First-principles data

r2SCAN+rVV10 predicts that the etch step F2(g) → F (on a further Br) + F (on the site's neighbour Br), with the surface's Si-Br parted (the first reaction of F2 near the Si-Si back bond of (*Si)2SiBr2; once the site has reacted with 1 Br2) on (2×1) Si(100) with one bromine atom chemisorbed on each atom of the surface dimers (in-plane cell area of 1.18 nm²) (remark: not checked against measurements; includes the strain of a crowded layer; one ligand starts as a bridge to another atom) has an E_ads = E(surface + reactant) − E(surface) − E(reactant) of -0.21 eV and an energy of reaction (infinitely separated reactants to product) of -1.98 eV. RPBE//r2SCAN+rVV10 gives the reaction SiCl4(g) → SiCl3* + Cl* (dissociative adsorption; SiCl3 goes to the Ge rest atom and Cl to the Ge adatom) at an adatom and the nearest rest atom (bare Ge and bare Ge) on clean Ge(111)-2×2 adatom surface (surface supercell of 1.66 nm²) (remark: not checked against measurements) an adsorption energy before reaction, E(adsorbed) − E(separated) of 0.25 eV and an E_rxn (product vs. separated reactants) of -0.30 eV. rev-vdW-DF2//r2SCAN+rVV10 gives the reaction InCH3(g) + H* → InH(CH3)* (insertion in a surface bond) at a surface N atom on H-covered InN(000-1) (H on three top atoms in four, 1.30 nm² cell) (remark: not checked against measurements) an adsorption energy before reaction, E(adsorbed) − E(separated) of -1.25 eV and an E_rxn (product vs. separated reactants) of -0.55 eV. RPBE//r2SCAN+rVV10 predicts that the reaction H2(g) + Cl* → H* + HCl(g) (exchange with a surface group; the molecule's H atom bonds to the surface group's Cl atom, and the rest of the molecule stays on the surface) at a surface In atom on otherwise clean InSb(110) surface (adjacent Sb-H group, surface supercell of 1.80 nm²) (remark: not checked against measurements) has an adsorption energy before reaction, E(adsorbed) − E(separated) of 0.02 eV, a reaction energy ΔE, separated reactants → separated products of 1.08 eV, a reaction energy to the adsorbed product state, referenced to the separated reactants, before desorption of 1.01 eV and a desorption energy of the gas-phase product of 0.07 eV. HSE06-D3(BJ)//r2SCAN+rVV10 gives the reaction O-SiH3* + Me2NNH2 → O-SiH2(NHNMe2)* + H2 (co-reactant's ligand exchange; following O-H* + SiH3(NiPr2) → O-SiH3* + HNiPr2; the grafted Si is bonded to one O of the surface) on (101) surface of α-cristobalite SiO₂ with 4.9 Q³ silanols per nm² (simulation cell of area 1.63 nm²) (remark: not checked against measurements) an E(pre-reaction complex) − E(surface) − E(gas-phase reactant) of -0.93 eV, an overall reaction energy ΔE (isolated reactants → isolated products) of -0.79 eV, a reaction energy at the best site found, after byproduct desorption and relative to the separated reactants of -1.11 eV, a ΔE_rxn from separated reactants to products still adsorbed on the surface of -0.91 eV and an E_des of the gas-phase product of 0.12 eV. HSE06-D3(BJ)//r2SCAN+rVV10 gives the reaction O-H* + Cu(hfac)2 → O-Cu(hfac)* + Hhfac (first ligand exchange) on hydroxylated monoclinic-phase HfO₂ (1̄11), OH site density 2.3 per nm² terminal plus 2.3 per nm² bridging (surface supercell of 1.31 nm²) (remark: not checked against measurements; a bond of the adsorbed molecule has already changed) an adsorption energy before reaction, E(adsorbed) − E(separated) of -2.50 eV. HSE06-D3(BJ)//r2SCAN+rVV10 with a ωB97M-V cluster correction predicts that the reaction Ta-N-H* + AlCl3 → Ta-N-AlCl2* + HCl (next cycle's ligand exchange; following N-H* + TaCl5 → N-TaCl4* + HCl and then N-TaCl4* + NH3 → N-TaCl3(NH2)* + HCl and then N-TaCl3(NH2)* + NH3 → N-TaCl2(NH2)2* + HCl and then N-TaCl2(NH2)2* + NH3 → N-TaCl(NH2)3* + HCl and then N-TaCl(NH2)3* + NH3 → N-Ta(NH2)4* + HCl; the grafted Ta is bonded to one NH of the surface) on β-Si₃N₄(0001) with respective NH₂ and NH surface densities of 6.0 and 6.0 nm⁻² (simulation cell of area 1.50 nm²) (remark: not checked against measurements) has an E(pre-reaction complex) − E(surface) − E(gas-phase reactant) of -2.85 eV, an overall reaction energy ΔE (isolated reactants → isolated products) of -0.79 eV, a ΔE_rxn from separated reactants to products still adsorbed on the surface of -2.58 eV and an E_des of the gas-phase product of 1.79 eV. RPBE//r2SCAN+rVV10 predicts that the etch step (*Ge)(*Si)GeCl2 + H(g) → (*Ge)GeHCl2 + *Si• (H• breaking the Ge-Si back bond, from the Ge side; once the site has reacted with 1 Cl2) on Si₀.₅Ge₀.₅(100)(2×1) with two Cl per dimer (one on each atom) (at a site with one Ge that starts bonded to Cl at 2.18, Cl at 2.27, Si at 2.44 and Ge at 2.52 Å, whose 2.44 Å bond breaks, 1.22 nm² cell) (remark: not checked against measurements; includes the strain of a crowded layer; one random arrangement of the alloy) has an E_ads = E(surface + reactant) − E(surface) − E(reactant) of 0.07 eV, an energy of reaction (infinitely separated reactants to product) of -1.27 eV and a reaction energy ΔE at the best site identified (product minus isolated reactants) of -1.86 eV. RPBE//r2SCAN+rVV10 predicts that the ligand transfer F* + SiHCl(CH3)2 → H* + SiFCl(CH3)2, which hands H to a top In atom (originally bonded to 6 F) on (011̄2) surface of InF₃ (cell area 1.17 nm²) (remark: not checked against measurements) has an E_ads of the reactant prior to reaction (more negative = stronger binding) of 0.22 eV. r2SCAN+rVV10 gives the reaction C2H4(g) → C2H4* (addition to dangling bonds; one C atom bonds to each site) at the two atoms of one dimer (bare Si and bare Si) on 2×1-reconstructed 3C-SiC(001) surface, otherwise fully H-terminated (surface supercell of 1.52 nm²) (remark: not checked against measurements; its electronic state is in doubt; one of the step's bonds has already formed) an adsorption energy before reaction, E(adsorbed) − E(separated) of -1.22 eV. r2SCAN+rVV10 gives the reaction PH2C(CH3)3(g) → PHC(CH3)3* + H* (dissociative adsorption; PHC(CH3)3 goes to the Al atom and H to the As atom) at two bonded surface atoms (bare Al and bare As) on bare AlAs(110) (simulation cell of area 1.36 nm²) (remark: not checked against measurements) an E(pre-reaction complex) − E(surface) − E(gas-phase reactant) of -1.42 eV and an energy change on forming the product from the separated reactants of -0.54 eV. HSE06-D3(BJ)//r2SCAN+rVV10 predicts that the reaction Bi(CH3)3(g) → Bi(CH3)2* + CH3* (dissociative adsorption; Bi(CH3)2 goes to the In atom and CH3 to the P atom) at the two atoms of one dimer (bare In and bare P) on clean InP(001) (2×4) surface reconstructed with mixed dimers (simulation cell of area 2.77 nm²) (remark: not checked against measurements) has an E(pre-reaction complex) − E(surface) − E(gas-phase reactant) of -0.78 eV and an energy change on forming the product from the separated reactants of -1.56 eV. RPBE//r2SCAN+rVV10 gives the reaction O-H* + Si2Cl6 → O-Si(SiCl3)Cl2* + HCl (first ligand exchange; SiCl3 = trichlorosilyl) on hydroxylated MgO(111), with 13.1 bridging OH per nm² (simulation cell of area 0.91 nm²) (remark: not checked against measurements; includes a rearrangement of the surface; that state lies past the path's highest saddle) an E(pre-reaction complex) − E(surface) − E(gas-phase reactant) of 0.36 eV. HSE06-D3(BJ)//r2SCAN+rVV10 predicts that the reaction AsH3(g) → AsH2* + H* (dissociative adsorption; AsH2 goes to the Ga atom and H to the As atom) at two bonded surface atoms (bare Ga and bare As) on −3.0% biaxially strained clean GaAs(110) (surface supercell of 1.27 nm²) (remark: not checked against measurements) has an adsorption energy before reaction, E(adsorbed) − E(separated) of -0.82 eV, an E_rxn (product vs. separated reactants) of -0.26 eV and a ΔE_rxn from the separated reactants to the product, at the most favourable site found of -0.88 eV. HSE06-D3(BJ)//r2SCAN+rVV10 predicts that the reaction WCl5 → WCl4* + Cl* (dissociative adsorption) on bare α-Al2O3(0001) (simulation cell of area 1.37 nm²) (remark: not checked against measurements; includes a rearrangement of the surface) has an E(pre-reaction complex) − E(surface) − E(gas-phase reactant) of -3.27 eV. ωB97M-V//r2SCAN+rVV10 predicts that the reaction O-InMe2* + O3 → O-InMe(CH2-OOOH)* (oxidant's insertion; following O-H* + InMe3 → O-InMe2* + CH4; the grafted In is bonded to one O and one OH of the surface) on hydroxylated bixbyite In2O3(111), with 3.4 bridging OH per nm² (1.78 nm² cell) (remark: not checked against measurements) has an adsorption energy before reaction, E(adsorbed) − E(separated) of -0.84 eV, an E_rxn (product vs. separated reactants) of -2.59 eV and a ΔE_rxn from the separated reactants to the product, at the most favourable site found of -2.73 eV.